First-principles data

According to Boltzmann equation in r2SCAN+rVV10, with S's mass set to 79, Mg<sub>6</sub>SSe<sub>5</sub> (C2/m) (temperature: 300, mass of: S, mass: 79.0) has a 4-phonon to total scattering rate ratio τ<sub>4ph</sub>⁻¹/τ<sub>tot</sub>⁻¹ for heat-carrying modes with one element's mass rescaled (phonon BTE, r2SCAN, 300 K) of 13.4 %, a phonon MFP at 50% κ<sub>L</sub> accumulation at 300 K from the r2SCAN BTE with the atomic mass of one element modified of 31.5 nm, a lattice thermal conductivity along the a axis at 300 K from the Boltzmann transport equation in r2SCAN with the atomic mass of one element changed of 7.53 W/m·K, a κ<sub>L</sub> along b at 300 K (r2SCAN, phonon BTE, modified mass for one element) of 5.55 W/m·K and a κ<sub>L</sub> along c at 300 K (r2SCAN BTE, mass of one atomic species changed) of 7.34 W/m·K.

According to Boltzmann equation in r2SCAN+rVV10, with Sb's mass set to 74.9, InAl7Sb8 (F-43m) (temperature: 300, mass of: Sb, mass: 74.9) has a 4-phonon to total scattering rate ratio τ<sub>4ph</sub>⁻¹/τ<sub>tot</sub>⁻¹ for heat-carrying modes with one element's mass rescaled (phonon BTE, r2SCAN, 300 K) of 17.0 %, a phonon MFP at 50% κ<sub>L</sub> accumulation at 300 K from the r2SCAN BTE with the atomic mass of one element modified of 242.0 nm, a lattice thermal conductivity along the a axis at 300 K from the Boltzmann transport equation in r2SCAN with the atomic mass of one element changed of 27.78 W/m·K, a κ<sub>L</sub> along b at 300 K (r2SCAN, phonon BTE, modified mass for one element) of 27.78 W/m·K and a κ<sub>L</sub> along c at 300 K (r2SCAN BTE, mass of one atomic species changed) of 27.78 W/m·K.